First-principles data

NaLi6BiO6 (R-3m) was studied in r²SCAN, where its electric field gradient V_zz at O equals 9.02 ×10²¹ V/m², its EFG asymmetry (O) equals 0.27, its abs(C_Q) for O equals 5.58 MHz and its O NQR frequency ν_NQR (highest line) equals 1.65 MHz.
Within r2SCAN+rVV10, KNa2BiBr6 (R3) is found to have an E_form of -1.44 eV per atom.